Simulation summary

At the rev-vdW-DF2//r²SCAN+rVV10 level, the reaction CoCp(CO)2 → Co(C5H5)(CO)* + CO* (dissociative adsorption) on bare Pt(111) (1.07 nm² cell) (remark: not checked against measurements; its electronic state is in doubt) shows an adsorption energy before reaction, E(adsorbed) − E(separated) of -2.65 eV.
At the hybrid DFT (HSE06) level, an iridium interstitial defect ($\mathrm{Ir_{i}}$) in β-silicon nitride (P6$_3$/m) (charge +2, spin 1/2, about Ci symmetry, nucleus: Ir with 6 N at 2.26 to 2.54 Å, part of the defect and with the most spin) shows a spin density integrated over the atom's Voronoi cell of 0.741 electrons, a site-projected net spin of s character (PAW sphere) of 0.108 electrons, a net p-electron spin within the atom's projector augmented-wave sphere of 0.003 electrons and an integrated d spin density inside the atomic PAW sphere of 0.708 electrons.
At the r²SCAN+rVV10 level, a T-phase (P42/nmc) Hf$_{0.5}$Zr$_{0.5}$O$_2$ (112) film with 8 layers of metal ions and vacuum on both sides (alternating Hf/Zr planes, coverage of 3 O_ads (peroxo) per 37 Å² per side, indexed to a 3.6 × 3.6 × 5.2 Å cell) (remark: not checked against measurements) shows a size of the vacuum-level shift from one face to the other of 0.17 eV.
At the DD-r²SCAN level, the nitrogen–vacancy centre ($\mathrm{V_{C}}$–$\mathrm{N_{C}}$) in cubic diamond (carbon) (spin state with total moment 2 μB for defect charge -1 and 1 μB for defect charge -2) shows a total mass-weighted distortion ΔQ (-1/-2) of 0.36 amu^½ Å and a largest atomic displacement between the -1 and -2 charge states of 0.04 angstrom.
According to DD-PBE0 on HSE06 geometries, La on Zr's site next to La on Zr's site in monoclinic ZrO2 (P21/c) (charge -1, spin 1/2, about C1 symmetry, nucleus: Zr with 7 O at 2.07 to 2.20 Å, 2.18 Å from the atom with the most spin) (remark: this charge is never the stable one; the sign means little, as η is near 1) has a ⁹¹Zr quadrupole coupling constant C$_Q$ of -28.3 MHz.
According to r²SCAN+rVV10//rev-vdW-DF2, the reaction Rh(acac)(CO)2(g) + 3 HCOOH(g) → Rh(s) + 10 CO(g) + 13/2 H2(g) (acac: acetylacetonate) (remark: this method missed its lab check, putting depositions too far uphill) has a ΔE$_{rxn}$ (electronic) of 12.97 eV, a thermodynamic driving force as ΔG of reaction at 200 °C, each gas at 1 bar of 2.81 eV, a thermodynamic driving force as ΔG of reaction at 300 °C, each gas at 1 bar of 1.08 eV and a thermodynamic driving force as ΔG of reaction at 400 °C, each gas at 1 bar of -0.66 eV.
According to r²SCAN+rVV10//rev-vdW-DF2, the reaction MoCp(CO)2(NO)* + O* → MoCp(CO)(NO)* + CO2* on Mo(321) precovered with 10.8 O per nm² (supercell area of 1.67 nm²) (remark: the same calculation in rev-vdW-DF2 missed its lab check on clean surfaces' barriers; the barrier may be too high, as the path starts above the reactants' lowest state; the layer rearranges into a higher form than its reference, and a lower one may exist) has an activation barrier from reactants adsorbed at infinite separation of 3.07 eV.
At the DFT (r2SCAN) level, Co_i in amorphous WO$_3$ (+3 charge state, average over supercells) (remark: a learned potential made the glass) shows a Bader charge of Co in the initial state of the migration of 1.71 e, a M$_{tot}$ (initial state of migration) of 4 μ_B, a distance from Co to its nearest atom at the start of migration of 1.73 angstrom and an elastic strain energy of the glass network at the start of migration of 3.50 eV.